Computed values

Calculations on L12 Ni3In with PET-OMat-S (machine-learned potential) yield a lowest zone-centre optic mode frequency (negative when imaginary) of 130.4 cm^-1.
Calculations on Sn2Ge3Se2TeS2 (space group Cm) with HSE06 yield a theoretical band gap of 0.63 eV.
Calculations on Al6P3AsSb2 (space group P3m1) (uniaxial ε_[0001] = +1%, ε_⊥ = 0) with r2SCAN yield an energy relative to the unstrained structure of 1.164 meV/atom and an axial stress under uniaxial loading (tensile positive) of 1.566 GPa.
Calculations on WMoSn (space group I4/mmm) (+1% biaxial strain in the (001) plane, other dimensions held) with CHGNet 0.3.0 (machine-learned potential) (remark: doubtful: it relaxed to a cell whose proportions differ from the given one's by over 8%; without LO-TO splitting) yield a highest optical phonon frequency at Γ of 177 cm^-1.
With PBEsol, we obtain for Sc2NiP (space group Amm2) a lowest zone-centre optic mode frequency (negative when imaginary) of 164.2 cm^-1.
With HSE06, we obtain for Al3P2Sb (space group P3m1) a theoretical minimum direct band gap of 1.472 eV.
Calculations on Ti3Rh (space group Fm-3m) with HSE06 (remark: not the ground state; doubtful: the cells may be in different spin or electronic states, so their differences needn't come from the stated change) yield an enthalpy of formation of -0.53 eV per atom.
Calculations on FeGe2 (space group I4/mcm) (ε_[001] = -1.6%, uniaxial) with PBEsol (remark: without LO-TO splitting) yield a highest optical phonon frequency at Γ of 322 cm^-1.
Calculations on BaPd2Ag4 (space group I4/mmm) with AM05 yield an electronic density of states near the Fermi level (within about 0.2 eV) of 0.341 states/eV per atom.
With HSE06, we obtain for TiPtAg (space group P4/nmm) an electronic density of states near the Fermi level (within about 0.2 eV) of 0.298 states/eV per atom.
With PBEsol, we obtain for TlLiZn3O4 (space group Cm) a V/N of 12.3 Å³ per atom.
Calculations on ZnVN2 (space group R-3m) with TM yield a V/N of 9.3 Å³ per atom.
With LDA, we obtain for ordered WSi0.5Ge0.5 (space group Cmmm) an electronic density of states near the Fermi level (within about 0.2 eV) of 0.686 states/eV per atom and a mean carrier speed at the Fermi energy of 6.435 10⁵ m/s.
Calculations on Ti2V3Fe (space group R-3m) with MACE-MPA-0 (machine-learned potential) (remark: doubtful: it relaxed to a cell whose proportions differ from the given one's by over 8%) yield a Voigt–Reuss–Hill shear modulus of 56.03 GPa, an E_VRH of 149.6 GPa, a C11 of 213.3 GPa, a C12 of 106.1 GPa, a C13 of 125.9 GPa and a C33 of 218.5 GPa.
Calculations on Ag2CuPSe4 (space group I-4) with LDA yield a V/N of 22.2 Å³ per atom.
With r2SCAN, we obtain for Sr2HfPtO6 (space group C2/m) (+3% isotropic strain within the (001) plane) a V/N of 13.4 Å³ per atom.